Simulation summary

formula & symmetry & functional & result \\
\hline
Ca₇Tl₂PbN₂ & Cmmm & r²SCAN & number of 6p electrons per lead atom in filled states 4.3; occupied Pb 6p band centre relative to E$_F$ -0.94 eV; number of 2p electrons per nitrogen atom in filled states 4.9; occupied N 2p band centre relative to E$_F$ -1.80 eV \\
SrMgSn(PO4)2 & P-1 & r²SCAN & number of 2p electrons per oxygen atom in filled states 5.1; centroid of the occupied O 2p PDOS (E$_{VBM}$ = 0) -3.47 eV \\
Ba$_2$PdAg$_3$In$_4$ & P-4m2 & r²SCAN & number of 5s electrons per indium atom in filled states 1.4; occupied In 5s band centre relative to E$_F$ -5.36 eV; number of 5p electrons per indium atom in filled states 2.4; occupied In 5p band centre relative to E$_F$ -2.15 eV \\
La$_6$CoAu$_2$N & P2$_1$/c & r²SCAN & number of 5d electrons per gold atom in filled states 9.5; occupied Au 5d band centre relative to E$_F$ -4.95 eV; number of 2p electrons per nitrogen atom in filled states 3.9; occupied N 2p band centre relative to E$_F$ -3.07 eV \\
Rh$_5$CuZn$_2$B$_2$ & P4/mbm & r²SCAN & number of 4d electrons per rhodium atom in filled states 8.4; occupied Rh 4d band centre relative to E$_F$ -2.73 eV; number of 3d electrons per copper atom in filled states 9.7; occupied Cu 3d band centre relative to E$_F$ -2.55 eV; number of 3d electrons per zinc atom in filled states 10; occupied Zn 3d band centre relative to E$_F$ -7.08 eV \\
CaRh$_2$In & Fm-3m & r²SCAN & number of 4d electrons per rhodium atom in filled states 8.7; occupied Rh 4d band centre relative to E$_F$ -1.71 eV; number of 5s electrons per indium atom in filled states 1.2; occupied In 5s band centre relative to E$_F$ -5.92 eV; number of 5p electrons per indium atom in filled states 2.1; occupied In 5p band centre relative to E$_F$ -2.74 eV \\
BaGa$_2$Ge$_2$ & Cmcm & r²SCAN & number of 5p electrons per barium atom in filled states 5.9; occupied Ba 5p band centre relative to E$_F$ -14.37 eV; number of 4s electrons per gallium atom in filled states 1.1; occupied Ga 4s band centre relative to E$_F$ -6.92 eV; number of 4p electrons per gallium atom in filled states 2.2; occupied Ga 4p band centre relative to E$_F$ -3.68 eV \\
TiPdGe & P6$_3$mc & r²SCAN & number of 3d electrons per titanium atom in filled states 2.8; occupied Ti 3d band centre relative to E$_F$ -1.92 eV; number of 4d electrons per palladium atom in filled states 9.2; occupied Pd 4d band centre relative to E$_F$ -4.15 eV; number of 4s electrons per germanium atom in filled states 1.4; occupied Ge 4s band centre relative to E$_F$ -9.41 eV \\